DFT results

compound  method  remark  harmonic heat capacity (500 K) [J/(g K)]  harmonic heat capacity (600 K) [J/(g K)]
melt-quenched amorphous In24.1Ga10Mg7.5O58.5  r2SCAN+rVV10  a learned potential made the glass  0.493  0.508